DFT-PBE run on zinc oxide finished: calculated band gap = 0.7 eV; vs lab value: band gap = 3.2 eV (300 K)
WC run on Sn2CuAu (Pnnm) finished: calculated band gap = 0.0 eV
GW (G0W0 from PBEsol) run on BiSbS3 (C2/m) finished: calculated band gap = 1.4 eV
PBEsol+D3 run on silicon carbide (Pmma), (100) face, 9.0 Å film finished: ionization energy = 4.3 eV; vs lab value: SiC (cubic, F-43m): ionisation energy = 7 eV (photoemission threshold)
PBE+D3(BJ) run on TiZrHfSe6 (R3), 2D sheet, 1 layer finished: ionization energy = 5.3 eV
HSE06@PBE run on alpha-platinum dioxide (P-3m1), 2D sheet, 5 layers finished: electron affinity = 5.2 eV
DFT-PBEsol run on Ge3C (P-6m2), (11-20) face, 5.4 Å film finished: work function = 4.6 eV
DFT-r2SCAN run on beta-tin silicon (I41/amd), (001) face, 4.0 Å film finished: density of states within about 0.4 eV of the Fermi level = 0.418 states/eV per atom
DFT-PBE run on Cd2SeSO8 (Pm), In_Cd defect (site 2 of 2), 1 in 4 (remark: doubtful) finished: substitution energy = 0.6 eV
r²SCAN+D3(BJ) run on LuOBiS2 (P4/nmm), 2D sheet, 1 layer finished: hole mass (harmonic mean over directions) = 0.087 m_e
DFT-r2SCAN run on ZnCuSTe (R3m), (11-20) face, 7.6 Å film (remark: doubtful: the gap is so narrow that the bands may be crossed or inverted) finished: calculated band gap = 0.1 eV
DFT-PBE run on Ti2CN (P-3m1), (10-10) face, 7.8 Å film finished: mean distance to the nearest neighbour = 2.084 Å, distance between the film's outermost nuclei = 6.359 Å, shortest distance between two atoms = 2.049 Å